First-principles data

At the r2SCAN level, B3 aluminium phosphide(110) surface (top layer AlP, then AlP) shows an unoccupied surface-state position below the conduction band edge of 0.40 eV and a mean tensile surface stress (τ<sub>11</sub> + τ<sub>22</sub>)/2 of 0.6 N/m.